Simulation summary

formula & space group & theory & avg. NN distance at the Ca site (10 neighbors) [Å] \\
\hline
CaRuCdH$_{6}$ & Cm & r2SCAN & 2.472 \\